In experiments on bulk GeO2 (hexagonal, quartz type, P3121), the band gap is 6.6 eV. a (0001)-oriented hexagonal germania surface (9.6 Å thick film) was studied in DFT (r2SCAN), where its theoretical lowest direct bandgap equals 3.987 eV. Within PBE+D3(BJ), ordered BiSbTe0.5Se2.5 in Pm is found to have a mass density of 6.986 g cm⁻³, a mean distance to the closest neighbouring atom of 2.875 Å, a cell length a of 7.146 Å, a lattice constant b of 4.127 Å, a c-axis length of 9.834 Å and a conventional unit cell angle β of 103.9 °. Experimentally, bulk BaF2 (fluorite, Fm-3m) has a smallest direct gap of 11.0 eV (single crystal, Γ15-Γ1 interband transition, above exciton peak, reflection spectra). a (111)-oriented fluorite-type barium fluoride surface (7.2 Å thick film) was studied in HSE06@PBE, where its theoretical lowest direct bandgap equals 8.047 eV. Within PBE+D3(BJ), CaCl2 in P-3m1 is found to have a G_Hill of 9.33 GPa, an aggregate Young's modulus Y (VRH) of 23.66 GPa, a c11 of 48.75 GPa, a c12 of 12.67 GPa, a c13 of 8.36 GPa and a c33 of 17.22 GPa.